Simulation summary

- [Co(C₆H₁₈N₄)(H₂O)₂]²⁺ complex in water, octahedral, quartet, ligand bound by 4 amine N; ligand, in any protonation state: triethylenetetramine: ωB97M-V/SMD//B3LYP-D4 with no outer waters Co–ligand Wiberg bond order (amine N donor) 0.20, Wiberg bond order between Co and coordinated water 0.13
- amorphous TaN with one added Au atom, relaxed from the largest voids, mean over sites: PBEsol on r²SCAN geometries (remark: not checked against measurements; a learned potential made the glass; an estimate, as the glass settled further at some sites) solution energy referenced to bulk Au 0.65 eV
- vanadium (space group Im3̄m), fluorine at an interstitial site, under 1 bar of F2, if no compound forms: PBEsol on rescaled r²SCAN geometries (remark: not checked against measurements; run without spin, though r2SCAN would give the crystal moments; beyond the dilute limit, so only a formal value) log10 of the equilibrium concentration of dissolved F in atoms per host atom at 100 °C 23.3, log10 of the equilibrium concentration of dissolved F in atoms per host atom at 400 °C 11.2, log10 of the equilibrium concentration of dissolved F in atoms per host atom at 800 °C 5.6
- reaction Al(C2H5)2(dmap)* → Al(C2H5)(dmap)* + C2H5* on Al/Cu-terminated η2-CuAl(001) (axes b < c < a), dmap: 1-dimethylamino-2-propoxide: RPBE//rev-vdW-DF2 (remark: the barrier may be too low, as DFT didn't follow the whole path; the barrier may be far too high, as the path may not begin at the reactant's lowest pose) forward activation barrier from the adsorbed reactant 0.39 eV, ETS − E(gas-phase reactant) 0.10 eV
- dissociation of adsorbed Ni(CH₂CHCH₂)₂ into Ni(CH₂CHCH₂)(CH₂CHCH)* and H* on Ni-terminated δ-Ni₂Si(100) (lattice parameters b < a < c) bearing 13.4 Si atoms per nm², 1.05 nm² cell: optB88-vdW//rev-vdW-DF2 (remark: the same calculation in rev-vdW-DF2 missed its lab check on clean surfaces' barriers; the surface itself rearranges; it binds differently on the clean surface) TS energy shift, covered minus clean surface, gas-referenced 0.51 eV
- aluminum nitride, calcium-on-aluminum substitution complexed with a magnesium-on-aluminum substitution, charge 0, spin 1, about Cs symmetry, nucleus: Al with 4 N at 1.83 to 1.92 Å, 1.92 Å from the atom with the most spin, mean of 2 alike: HSE06 (remark: the ground state is unsure; the isotropic part lacks core polarization) ²⁷Al isotropic hyperfine coupling constant -13.4 MHz, b(²⁷Al) = (A∥ − A_iso)/2 0.41 MHz
- hydrogenated amorphous silicon carbide (SiC:H) with 42% H (modelled as Si40C44H60), reaction Si-C + HBr → Si-Br + H-C of one molecule with one Si-C bond, at one 1.9 Å bond picked for a low transition state, with the attacked Si bonded to 4 C, and the leaving C to 4 Si at angles of 84°, 104° and 136° to the bond: r²SCAN on r²SCAN+rVV10 geometries (remark: barely checked against measurements; the glass is a bond-switching model; probably about 0.2 eV too low, to judge by coupled cluster on molecules; the highest of 2 saddles; the molecule is no longer intact at the start) barrier to reaction from the molecule's energetically most favourable state beside the bond 0.51 eV
- amorphous In-Ga-Zn oxide (In:Ga:Zn = 3:2:1), Zn atom (bonded to 3 O; to 4 O without the defect; 1.86 Å from the defect) at an O vacancy (charge 0; the missing O was bonded to 1 In, 1 Ga and 2 Zn; nearest metals In at 1.7 Å, Zn at 1.9 Å, Zn at 2.2 Å, Ga at 2.6 Å and In at 3.6 Å): HSE06 on r²SCAN geometries (remark: such values missed their lab check; a learned potential made the glass; includes a lasting rearrangement of the glass) ⁶⁷Zn NQCC (C_Q) 19.7 MHz
- gallium antimonide (space group F4̄3m), primary Sb recoil, bonded to 4 Ga, 144-atom cell at 0 K, kicked about 3° off [100], 52° from pointing at a bonded neighbour, on a line that passes 2.0 Å from the Ga atom 4.7 Å ahead: r²SCAN molecular dynamics (remark: not checked against measurements; the atoms were still rearranging at a trajectory's end) displacement threshold energy Ed for creating a stable defect of any kind 12.5 eV, threshold displacement energy for Frenkel pair formation (not necessarily involving the struck atom) 13.7 eV
- tantalum mononitride (space group P6̄m2), migration of the chlorine interstitial, at rest Cl takes a site of N and pushes that atom out, at the highest saddle for diffusion along [001], Cl next to 3 N and 6 Ta: r2SCAN q_Bader(Cl) -0.96 e, QTAIM atomic basin volume of Cl 11.1 Å³
- amorphous In-Ga oxide (In:Ga = 1:2), O atom (bonded to 3 In and 1 Ga at 1.95 to 2.24 Å), defect-free, quenched sample 3: r²SCAN with semicore states (remark: such values missed their lab check; a learned potential made the glass; the sign means little, as η is near 1) C_Q(¹⁷O) 1.19 MHz
- beryllium and zirconium co-doped zinc blende GaN, 4.17 at.% Be and 4.17 at.% Zr on the cation sublattice, stress-free, one quasi-random Ga44Be2Zr2N48 cell: r²SCAN+rVV10 (remark: not checked against measurements) energy relative to the wurtzite phase 25.6 meV per formula unit